formula	space group	case	theory	remark	surface energy [J m-2]
(112̄1)-oriented hexagonal nickel gallium germanide Ni₃GaGe₂ surface	P6/mmm	no spin	r²SCAN	-	1.5
(101̄0)-oriented hexagonal niobium cobalt phosphide Nb₂Co₁₂P₇ surface	P6̄	-	r²SCAN	-	2.1
(0001)-oriented rhombohedral praseodymium iridium chloride PrIrCl surface	R3̄m	-	r2SCAN+rVV10	-	0.1
(0 0 1)-oriented tetragonal Ni-Zn compound Ni₁₃Zn₃ surface	I4/mmm	-	r²SCAN	-	2.2
(3 0 1)-oriented tetragonal La-Pb-Bi compound La₄Pb₂Bi surface	I4̄2d	-	r2SCAN+rVV10	-	1.0
HfNi2B2	I4/mmm	(114) surface, no spin	r²SCAN	-	2.8
(0 1 1̄)-oriented triclinic Be₈Sn₇SiAs₁₂P₄ surface	P1	-	r²SCAN	may be polar	1.0
(101̄7)-oriented rhombohedral cadmium hafnium oxide CdHfO₃ surface	R3̄	-	r²SCAN	-	0.9
(1 3 0)-oriented orthorhombic copper arsenide Cu₅As₂ surface	Ibam	-	r²SCAN	-	0.8
(1 0 2)-oriented tetragonal Zr-Ti-Cu compound Zr₃TiCu₂ surface	P4mm	-	r²SCAN	-	1.9
(112̄3)-oriented rhombohedral bismuth aluminum oxide BiAlO₃ surface	R3m	-	r²SCAN	-	1.2
(0 1 0)-oriented triclinic mercury indium chromium selenide Hg₇In₃₂CrSe₂₄ surface	P1	-	r2SCAN+rVV10	-	0.4
(1 1 0)-oriented cubic W-Re compound W₃Re surface	Fm3̄m	-	GGA-PBEsol	-	3.4
(1 0 0)-oriented orthorhombic zirconium oxide Zr₂O surface	Pbcn	-	r²SCAN	-	1.9
(101̄0)-oriented hexagonal CaCoOS surface	P6₃mc	-	r2SCAN+rVV10	-	0.9
(2 1 0)-oriented cubic Sr₈Al₁₂O₂₄TeSe surface	P4̄3m	-	r²SCAN	-	1.3
(1 1 0)-oriented cubic Th-Ag-Cd compound ThAg₂Cd surface	Fm3̄m	-	r²SCAN	-	1.2
(3 3 1)-oriented cubic Cu-Hf-In compound Cu₂HfIn surface	Fm3̄m	-	r²SCAN	-	1.6
V5GeSi2	I4/mcm	(114) surface	r²SCAN	-	2.5
(202̄5)-oriented rhombohedral Er-Cu-Be compound ErCu₄Be surface	R3m	-	r²SCAN	-	1.8
(0 0 1)-oriented tetragonal copper gallium selenide CuGa₅Se₈ surface	P4̄2m	-	r²SCAN	may be polar	0.4
(0 1 6)-oriented monoclinic nickel palladium silicide Ni₃PdSi₄ surface	P2₁/m	no spin	r²SCAN	-	1.7
(1 1 1)-oriented orthorhombic hafnium tantalum boride HfTaB₃ surface	Cmcm	-	r²SCAN	-	3.2
La9InTe14	P1	(102) surface	r2SCAN+rVV10	-	0.5